Calculated properties

iron, (0001) slab, ~8 Å thick
functional: DFT-HSE06
near-Fermi-level density of states (DOS, window half-width ≈ 0.2 eV): 0.400 states/eV per atom
spin polarization near the Fermi level: -44.15 %
maximum atom-resolved spin moment: 3.019 μB

Cu<sub>3</sub>Sn (No. 194)
functional: WC
near-Fermi-level density of states (DOS, window half-width ≈ 0.2 eV): 0.260 states/eV per atom

InAlTe2 (R3m)
functional: r²SCAN+SOC
near-Fermi-level density of states (DOS, window half-width ≈ 0.2 eV): 0.192 states/eV per atom
⟨v<sub>F</sub>⟩: 5.679 10⁵ m/s

As<sub>2</sub>IrLa, (11-20) slab, slab thickness of about 10 Å, indexed in the ordered cell, La atoms nearest the surface replaced with Y
functional: DFT-PBEsol
near-Fermi-level density of states (DOS, window half-width ≈ 0.2 eV): 0.485 states/eV per atom

In<sub>3</sub>MgY<sub>4</sub> (100) surface (No. 139), 7.9 Å thick film
functional: DFT-HSE06
near-Fermi-level density of states (DOS, window half-width ≈ 0.2 eV): 0.725 states/eV per atom

AlGaMn<sub>4</sub>, (100) slab, thickness ≈ 8 Å, indexed as {110} in the underlying tetragonal cell, Si substituted for the outermost Al
functional: DFT-r2SCAN
near-Fermi-level density of states (DOS, window half-width ≈ 0.2 eV): 0.790 states/eV per atom
spin polarization near the Fermi level: -23.84 %
maximum atom-resolved spin moment: 3.377 μB

Ge<sub>2</sub>LaMgPd<sub>2</sub>, (10-10) slab, thickness: approx. 8 Å, indexing: ordered cell
functional: rev-vdW-DF2
near-Fermi-level density of states (DOS, window half-width ≈ 0.2 eV): 0.575 states/eV per atom

AuTi<sub>4</sub>Zn (110) surface (No. 123), 4.2 Å thick film
functional: DFT-PBEsol
near-Fermi-level density of states (DOS, window half-width ≈ 0.2 eV): 1.562 states/eV per atom

Pd2Te, (001) film, about 12 Å thick, with Pt for the outermost Pd
functional: DFT-PBEsol
near-Fermi-level density of states (DOS, window half-width ≈ 0.2 eV): 0.498 states/eV per atom

CoInNiSb (100) surface (No. 4), 19.4 Å thick film
functional: DFT-HSE06
near-Fermi-level density of states (DOS, window half-width ≈ 0.2 eV): 0.357 states/eV per atom

Fe<sub>2</sub>NiPt<sub>3</sub> (110) surface (No. 123), 7.6 Å thick film
functional: HISS
near-Fermi-level density of states (DOS, window half-width ≈ 0.2 eV): 0.288 states/eV per atom
spin polarization near the Fermi level: -17.32 %
maximum atom-resolved spin moment: 3.584 μB

GaPt<sub>3</sub> (101) surface (No. 140), 9.0 Å thick film
functional: DFT-r2SCAN
near-Fermi-level density of states (DOS, window half-width ≈ 0.2 eV): 0.669 states/eV per atom

Ti2V4W3 (P-3m1)
functional: r²SCAN+D3(BJ)
near-Fermi-level density of states (DOS, window half-width ≈ 0.2 eV): 1.418 states/eV per atom

Ge<sub>6</sub>Mo<sub>2</sub>W (No. 69)
functional: DFT-r2SCAN
near-Fermi-level density of states (DOS, window half-width ≈ 0.2 eV): 0.165 states/eV per atom

IrCo2 (C2/m)
functional: DFT-r2SCAN
near-Fermi-level density of states (DOS, window half-width ≈ 0.2 eV): 0.787 states/eV per atom
spin polarization near the Fermi level: -42.15 %
maximum atom-resolved spin moment: 1.954 μB

MoTaW<sub>2</sub> (110) surface (No. 216), 9.0 Å thick film
functional: HISS+SOC
remark: doubtful
near-Fermi-level density of states (DOS, window half-width ≈ 0.2 eV): 0.460 states/eV per atom

Nb<sub>4</sub>RhTi<sub>4</sub> (100) surface (No. 139), 9.6 Å thick film
functional: HISS
near-Fermi-level density of states (DOS, window half-width ≈ 0.2 eV): 0.673 states/eV per atom

Pt<sub>3</sub>W (No. 59)
functional: optB86b-vdW
near-Fermi-level density of states (DOS, window half-width ≈ 0.2 eV): 0.624 states/eV per atom

BaCoSi<sub>2</sub> (100) surface (No. 59), 5.8 Å thick film
functional: r²SCAN+rVV10
near-Fermi-level density of states (DOS, window half-width ≈ 0.2 eV): 0.737 states/eV per atom

CoIn<sub>2</sub>Sc<sub>3</sub> (110) surface (No. 123), 6.7 Å thick film
functional: vdW-DF2
near-Fermi-level density of states (DOS, window half-width ≈ 0.2 eV): 1.054 states/eV per atom
spin polarization near the Fermi level: 0.86 %
maximum atom-resolved spin moment: 0.980 μB

CoIn<sub>2</sub> (100) surface (No. 70), 6.4 Å thick film
functional: DFT-HSE06
remark: doubtful
near-Fermi-level density of states (DOS, window half-width ≈ 0.2 eV): 0.270 states/eV per atom
spin polarization near the Fermi level: 29.03 %

RuV<sub>2</sub> (11-20) surface (No. 164), 10.3 Å thick film
functional: DFT-r2SCAN
near-Fermi-level density of states (DOS, window half-width ≈ 0.2 eV): 1.014 states/eV per atom

PtSiY<sub>2</sub> (010) surface (No. 38), 5.9 Å thick film
functional: TASK
near-Fermi-level density of states (DOS, window half-width ≈ 0.2 eV): 0.730 states/eV per atom

C<sub>2</sub>Nb<sub>2</sub>Zr (No. 71)
functional: DFT-HSE06
near-Fermi-level density of states (DOS, window half-width ≈ 0.2 eV): 0.249 states/eV per atom